Calculated properties

| formula | symmetry | system | functional | frequency of the lowest Γ-point optical mode (negative values denote imaginary frequencies) [cm^-1] |
|---|---|---|---|---|
| hexagonal Mg₂LaCdP₃ | P6₃/mmc, no. 194 | in the unit cell of Mg₂LaZnP₃ | r²SCAN | -39.39 |
| orthorhombic CSi₅ | Cmc2₁, no. 36 | - | GGA-PBEsol | -62.32 |
| orthorhombic MgCd₂Se₃ | Cmc2₁, no. 36 | (001) in-plane biaxial strain of +1% | HSE | 41.43 |
| cubic HfAuNiZn | F-43m, no. 216 | - | PET-OMat-S (machine-learned potential) | 80.03 |